Task: estimate the r²SCAN+rVV10 result for tetragonal (P42/nmc) HfO2 with Nd on 6.25% of the cation sites and compensating vacancies on 1.56% of the O sites (clamped to the polar phase's (111) plane at +2% biaxial strain, in its own lowest orientation, one quasi-random Hf30Nd2O63 cell) (remark: the tetragonal cell is distorted, and is tetragonal only on average).
Answer: Q_Bader(Nd), mean 2.22 e, Q_Bader(Hf), mean 2.73 e and Q_Bader(O), mean -1.37 e